Simulation summary

Formula  Symmetry  System  Method  Remark  Result
Ni₉InSb₂  Cmcm  -  r2SCAN  -  volume 13 Å³/atom
CrGeO4  I41md  -  HSE06  -  largest atomic moment 1.75 μB; magnetisation 0.42 T; lead of parallel spins over the best other order 12 meV per magnetic atom
Hg₂ZnS₃  Cmc2₁  -  r2SCAN+rVV10  -  density 6.69 g/cm³; energy above competing phases 33 meV/atom; cohesive energy 2.50 eV/atom
MgZr₄N₅  I4/m  face: (3 1 0), rich: N  PBEsol  -  surface energy of the lowest termination of (310) at the N-rich limit 1.54 J/m²
La3PtSn  Pnma  neutral Sn vacancy  r2SCAN+rVV10  -  change of the net moment by a vacancy -0.80 μB
Re3Fe  I4/mmm  (102) surface  r2SCAN  -  surface energy 3.2 J/m2
MoIr₂  Cmcm  (0 0 1) face  r2SCAN  -  work function 5.1 eV
ordered MgSe₀.₅S₀.₅  R3m  (112̄0) face  r2SCAN+rVV10  -  ionization energy 6.5 eV
Er₃SbTe₂  Immm  -  r2SCAN  4f moments left out  net magnetic moment 0.0 μB/atom
LiPd₂Cu₅  Pbam  -  r2SCAN  -  volume 12 Å³/atom
ZrNi₄Ir  F4̄3m  -  r2SCAN  -  bulk modulus 227 GPa
ordered CdSe₀.₈S₀.₂  P3m1  -  HSE06  -  calculated band gap 1.6 eV
Pb₂ZrTiO₆  P4mm  -  HSE06  -  calculated least direct gap 3.91 eV
Y₄Te₂Se  R3̄m  -  r2SCAN  the magnetic order is undecided  largest atomic moment 0.25 μB; magnetisation 0.08 T; size of the spin polarisation at Fermi level 46 %; lead of parallel spins over the best other order 1 meV per magnetic atom
Y5W2O12  C2/m  -  r2SCAN+U  -  density 6.63 g/cm³; energy above competing phases 26 meV/atom
K₃Ca₂F₇  I4/mmm  -  r2SCAN+rVV10  -  lowest optical vibration at Γ -38 cm⁻¹; highest vibration at Γ, without the longitudinal shift 469 cm⁻¹
FePd₄  I4/m  (1 2 1) face  r2SCAN  -  adsorption energy of whole H2S in r2SCAN -0.72 eV
Na₃WN₃  P2₁/c  spin polarisation off  r2SCAN  -  density 4.49 g/cm³; cohesive energy 4.17 eV/atom
Ag2MgGeS4  I-4  neutral S vacancy  r2SCAN  -  change of the net moment by a vacancy 0.00 μB
ZrTeS  P2₁/m  -  r2SCAN+rVV10  -  net magnetic moment 0.0 μB/atom
BaMn₂Si₂  I4/mmm  -  r2SCAN  -  largest atomic moment 3.83 μB; magnetisation 0.00 T; size of the spin polarisation at Fermi level 0.00 %; lead of parallel spins over the best other order -155 meV per magnetic atom
BaGaF₅  P2₁2₁2₁  (0 0 1) face  r2SCAN  -  ionization energy 7.9 eV
Sb3Se4  C2/m  -  r2SCAN+rVV10  -  volume 28 Å³/atom
Mg₄Ir₂B₃  C2/m  (1 0 0) face  r2SCAN  -  work function 3.2 eV
Zr₇O₈N₄  P1  Cuᵢ  r2SCAN  -  volume that one added Cu atom takes up 8.2 Å³; change of the cell's net moment with one Cu atom added 0.00 μB
SnMo₂O₈  P2/c  -  the study of doping limits (r2SCAN, against HSE06's band edges)  -  n-type doping limit below the conduction-band bottom 0.12 eV; p-type doping limit above the valence-band top 2.15 eV
Al₂Si₂O₅(OH)₄  Cc  -  the RPA on parting layers (on PBEsol's orbitals, with r2SCAN+D4's spacing and relaxation)  -  exfoliation energy by the RPA 25.3 meV/Å²
Mg₈Al₈SbO₈N₇  P1  -  r2SCAN  -  density 3.31 g/cm³; energy above competing phases 217 meV/atom; cohesive energy 5.17 eV/atom
CuP₂  P2₁/c  (1 0 0) face  r2SCAN+rVV10  -  surface energy 0.7 J/m2
AuGaS₂  P3m1  -  HSE06 with spin-orbit coupling  -  excess of the least direct gap over the band gap by HSE06 with spin-orbit coupling 0.44 eV; narrowing of HSE06's band gap by spin-orbit coupling 0.10 eV
ZnGaAlO₄  Imma  Mg_{Ga}  r2SCAN, against HSE06's band edges  -  defect's acceptor level, above the valence-band top 1.11 eV; defect's deepest level, from the nearer band edge 1.11 eV
Y2InGe2  P4/mbm  (310) surface  r2SCAN  -  work function 3.5 eV